First-principles data

crystal; space group; theory; result
tetragonal RaBa2O6; I4/mmm; r2SCAN meta-GGA; "crystallographic density D_x 6.43 g/cc; E_hull (compound itself excluded from the hull) 6 meV/atom; E_coh per atom 4.55 eV atom⁻¹"
Ti6Pd2Cd; I4/mmm; r2SCAN meta-GGA; average volume per atom 16.7 A^3/atom
LiOs2; P-3m1; r2SCAN meta-GGA; net spin moment 0.00 μB/atom
triclinic sodium cobalt manganese oxide (NaCoMn2O6); P1; r2SCAN+U; "crystallographic density D_x 4.03 g/cc; E_hull (compound itself excluded from the hull) 7 meV/atom"